DFT results

pristine Cu(110), MoO2Cl2 adsorbed, supercell area 1.08 nm², p_gas = 10 Pa by transition-state theory on optB88-vdW//r²SCAN+rVV10 (remark: not checked against measurements; a structure isn't fully relaxed) => base-10 logarithm of the equilibrium fractional coverage of the intact adsorbate at 250 °C, without reactions 0.0
amorphous HfO2 with 6.7 OH per nm², tris(cyclopentadienyl)lanthanum adsorbed on a full inhibitor layer of (dimethylamino)trimethylsilane (bound by SiMe3(NMe2) + H* → SiC3H9* + C2H7N; 2.5 per nm²), less one molecule per cell,, 1.19 nm² cell by HSE06-D3(BJ)//r²SCAN+rVV10 (remark: not checked against measurements; one patch of a glass that a learned potential made) => molecular ΔE_ads (negative for binding) -1.51 eV
pristine W(110), HfCl4 adsorbed on a full inhibitor layer of pinacolborane (bound by HBpin → BC6H12O2* + ½ H2; 2.7 per nm²), less one molecule per cell,, supercell area 1.48 nm², p_gas = 10 Pa by transition-state theory on optB88-vdW//r²SCAN+rVV10 (remark: not checked against measurements; the inhibitors move aside, over an unknown barrier; with estimated vibrations) => base-10 logarithm of the equilibrium fractional coverage of the intact adsorbate at 250 °C, without reactions 0.0
clean TiN(100), reaction RuO4 → RuO3* + O* at a full inhibitor layer of CF3COOH (bound by CF3COOH → C2O2F3* + ½ H2; 5.6 per nm²), supercell area 1.78 nm², p_gas = 10 Pa by transition-state theory on optB88-vdW//r²SCAN+rVV10 (remark: not checked against measurements; from a constrained structure, not a true saddle; its electronic state is in doubt; other bonds change too; the inhibitors move aside, over an unknown barrier; the product can fall back, so it assumes a further step that takes 1 s; the top is only an upper limit; the top may be a constrained point on the way into the layer; with estimated vibrations) => log10 of the net rate per site in s⁻¹ at 250 °C, ignoring competing reactions -18.7